Formula & Symmetry & System & Functional & Remark & Formation energy E$_f$ [eV] \\
\hline
Zn6SeTe5 & P3m1 & neutral Te vacancy (site 1 of 5), 36-atom cell, from the pure elements & GGA-PBEsol & - & 3.11 \\
Sn3SiO8 & Cmmm & neutral O interstitial, 24-atom cell, from the pure elements & GGA-PBEsol & - & 1.98 \\
orthorhombic KNbO$_3$ & - & neutral missing potassium atom, 30-site supercell, all Δμ = 0 relative to the elemental phases & GGA-PBE & - & 4.31 \\
TiTaAl6 & P4/mmm & neutral Ta vacancy, 32-atom cell, from the pure elements & GGA-PBEsol & - & 1.74 \\
AlInO$_3$ & P6$_3$/mmc & neutral missing indium atom, 30-site supercell, all Δμ = 0 relative to the elemental phases & GGA-PBEsol & - & 8.84 \\
MgSe$_2$Zn & R3m & neutral zinc self-interstitial, 28-site supercell, all Δμ = 0 relative to the elemental phases & SevenNet-l3i5 (machine-learned potential) & - & 1.69 \\
Ca3BN3 & P4/mmm & neutral N vacancy (5-fold site), 28-atom cell, from the pure elements & GGA-PBE & - & 3.97 \\
MoSe$_6$Te$_2$W$_3$ & P-6m2 & neutral tungsten self-interstitial, 36-site supercell, all Δμ = 0 relative to the elemental phases & PET-OMat-S (machine-learned potential) & doubtful: it includes the strain energy of another functional's geometry & 3.49 \\
Cr4S3Se3 & R3 & neutral Cr vacancy (site 1 of 4), 30-atom cell, from the pure elements & PET-OMat-S (machine-learned potential) & - & 2.17 \\
MoSTe$_3$W & P3m1 & neutral missing tellurium atom (site 1 of 3), (0001) biaxial strain ε = +2.4% (indexed on the ordered crystal's axes), 24 atoms per cell, elemental reference states & GGA-PBEsol & doubtful: it includes the strain energy of another functional's geometry & 2.69 \\
wurtzite CSi & - & neutral carbon-on-silicon antisite defect, 36-atom cell, C-rich growth conditions & GGA-PBEsol & - & 3.04 \\
IrPdSi$_4$Ti$_2$ & Pm & neutral titanium-on-iridium antisite defect, 32-site supercell, all Δμ = 0 relative to the elemental phases & PET-OMat-S (machine-learned potential) & - & -0.43 \\